DFT results

At the r²SCAN level, the (010) surface of YZr2Sn (space group Cmcm) shows an adsorption energy of whole CH4 in r2SCAN of -0.25 eV.
At the r²SCAN level, Lu1 O6 Ta1 Ti1 (space group Pna21, No. 33) shows a density of 8.07 g/cm³, an energy above competing phases of -6 meV/atom and a cohesive energy of 7.24 eV/atom.
At the r²SCAN level, the Dy1 Li3 Pd8 Sn4 (201) surface (space group P4/mmm, No. 123) shows a surface energy of 0.99 J/m².
At the r2SCAN+DMFT at 600 K, paramagnetic level, silver dinitrate (Ag(NO3)2) (space group C2/c, No. 15) (double counting: following, kelvin: 600) shows a paramagnet's gap by DMFT of 1.5 eV, a paramagnet's largest lasting local moment along one axis by DMFT of 0.74 μB and a largest instantaneous local moment along one axis by DMFT of 0.87 μB.